Relaxed structures from a DFT study of the gas-phase oxidative addition Rh(Me-amd)(CO)2 + Cl2 → Rh(Me-amd)Cl2(CO)2; Me-amd: N,N'-dimethylacetamidinate

They can include metastable forms and fragments. Learned potentials proposed many of the starting structures.

A free molecule (6 C, 2 Cl, 9 H, 2 N, 2 O and 1 Rh atoms, singlet), relaxed in ωB97X-D3(BJ):
22
pbc="F F F"
Rh -1.133 0.529 -0.831
C 1.178 -1.498 -1.586
H 1.874 -2.194 -1.093
H 0.617 -2.066 -2.343
H 1.767 -0.713 -2.093
N 0.257 -0.925 -0.639
C 0.51 -0.603 0.619
C 1.703 -1.031 1.416
H 2.496 -0.273 1.314
H 1.447 -1.127 2.479
H 2.091 -1.994 1.058
N -0.446 0.211 1.042
C -0.383 1.076 2.192
H 0.173 0.602 3.016
H -1.403 1.282 2.551
H 0.107 2.034 1.945
C -2.408 1.978 -0.511
O -3.124 2.816 -0.272
C -1.472 0.463 -2.757
O -1.625 0.385 -3.872
Cl -2.831 -1.022 -0.492
Cl 0.606 2.068 -1.145

The reactants' complex (6 C, 2 Cl, 9 H, 2 N, 2 O and 1 Rh atoms, singlet), relaxed in ωB97X-D3(BJ):
22
pbc="F F F"
Rh 0.178 -0.467 -1.632
C 2.357 -0.377 0.738
H 3.146 -0.823 0.117
H 2.841 0.353 1.408
H 1.916 -1.179 1.358
N 1.385 0.261 -0.126
C 0.336 0.921 0.364
C 0.137 1.246 1.814
H 1.095 1.408 2.323
H -0.369 0.393 2.298
H -0.495 2.134 1.941
N -0.56 1.156 -0.594
C -1.909 1.586 -0.287
H -2.469 0.843 0.31
H -1.912 2.544 0.26
H -2.454 1.745 -1.228
C -1.228 -0.806 -2.834
O -2.112 -0.998 -3.528
C 1.197 -1.92 -2.253
O 1.829 -2.808 -2.584
Cl -1.033 -2.097 0.294
Cl -1.877 -3.115 1.844
